[optPBE-vdW] PuI₃ in Cmcm (remark: doubtful): density of states within about 0.2 eV of the Fermi level = 1.742 states/eV per atom, spin polarisation near the Fermi level = 100 %
[DFT (r2SCAN)] Th₂NSbO, thin film exposing the (100) face, around 10 Å in thickness: work function = 2.89 eV
[PET-OMAD-S (machine-learned potential)] CdCuSi₂P₄ in I-4: shear modulus (Hill average) = 29.38 GPa, Young's modulus (Hill average) = 79.39 GPa, highest zone-centre vibration of the computed cell = 472.1 cm⁻¹, energy of mixing from CuSiP2 and CdSiP2 in the I-42d structure = 27.25 meV/atom, Poisson's ratio (Hill average) = 0.351, longitudinal speed of sound in a polycrystal = 5.751 km/s
[PBEsol+D3(BJ)] BaAgSbSe₃ in P2₁/m, Bi_Sb, 1 of 4 replaced (remark: doubtful: it includes the strain energy of another functional's geometry): substitution energy = -0.38 eV
[hybrid DFT (HSE06)] Ta4W3Ir in Pmmm: density of states within about 0.4 eV of the Fermi level = 0.408 states/eV per atom
[r2SCAN+D3(BJ)] KTlSe₂ in I4/mcm, neutral Neᵢ, 32-atom supercell, referenced to the pure elements: defect formation energy = 1.35 eV
[DFT (r2SCAN)] SrPdAg₄ in P-6m2, Pt_Pd, 1 of 6 replaced: lattice constant a = 5.622 Å, lattice constant c = 4.563 Å, mean distance from the doped site to its 6 nearest neighbours = 2.790 Å, change in volume per atom = -0.033 %
[DFT (r2SCAN)] Ca₃PBrCl₂ in P4/mmm: calculated band gap = 2.06 eV
[DFT (r2SCAN)] TiAlN₂ in R-3m: volume = 8.9 Å³/atom
[DFT (r2SCAN)] Ba₄Sn₃SiGe₄ in P1: mean distance from Sn to its 3 nearest neighbours = 2.818 Å
[DFT (LDA)] SrCa₂Al in P4/mmm, (110) surface, d_slab = 5.3 Å: density of states within about 0.2 eV of the Fermi level = 1.010 states/eV per atom
[hybrid DFT (HSE06)] TiNb3C3 in R3m, neutral C vacancy (site 2 of 3), 28-atom cell, from the pure elements (remark: doubtful: it includes the strain energy of another functional's geometry): defect formation energy = 1.64 eV
[hybrid DFT (HSE06)] Ti₃MnRh₂ in P4/mmm, neutral V_Mn, 24-atom supercell, referenced to the pure elements (remark: doubtful: it includes the strain energy of another functional's geometry): defect formation energy = 0.78 eV
[DFT (LDA)] Ti₂Cr₂C₃ in C2/m, (001) surface, d_slab = 4.8 Å (remark: doubtful: it includes the strain energy of another functional's geometry): surface energy = 2.81 J/m2
[DFT (r2SCAN)] BaFe₂Se₄ in I4/m, (100) surface, d_slab = 3.8 Å: mean distance to the nearest neighbour = 2.480 Å, distance between the film's outermost nuclei = 3.230 Å, shortest distance between two atoms = 2.310 Å
[HISS] Ca₂Pt₂Pd₂P₃ in I-4m2, neutral Pd_P (4-fold site), simulation box of 36 atoms: density of states within about 0.4 eV of the Fermi level = 0.248 states/eV per atom
[DFT-PBEsol] ScAl₂N₃ in P-6m2, Hg_Al (site 1 of 3), 1 of 12 replaced: calculated widest gap near the Fermi level = 1.560 eV, calculated gap between filled and empty levels = 0.078 eV
[DFT-PBEsol] Ca₄Pd₃Sb₈ in P-4m2, Au_Pd (site 2 of 3), 1 of 6 replaced: density of states within about 0.4 eV of the Fermi level = 0.569 states/eV per atom
[rMS-RPBEl] TiAlN in I-4m2, (100) surface, 8.3 Å film (remark: doubtful: it includes the strain energy of another functional's geometry): surface energy = 0.98 J/m2
[MVS] Ni₄Al in I4/m, (001) surface, d_slab = 7.1 Å: density of states within about 0.2 eV of the Fermi level = 1.585 states/eV per atom
[DFT (r2SCAN)] Pb6SSe3Te2 in C2/m, neutral Se-on-Pb antisite (site 2 of 2), 36-atom cell, from the pure elements (remark: doubtful): defect formation energy = 1.85 eV
[r2SCAN+SOC] TaFeSi in Pnma, W_Ta, 1 of 8 replaced: density of states within about 0.4 eV of the Fermi level = 0.627 states/eV per atom
[DFT (r2SCAN)] IrPdGe2 in Pmn21, (100) surface, 7.3 Å film: surface energy = 1.60 J/m2
[mBEEF] Li₄SrAs₂ in R-3m, (11-20) surface, d_slab = 8.7 Å: calculated band gap = 1.62 eV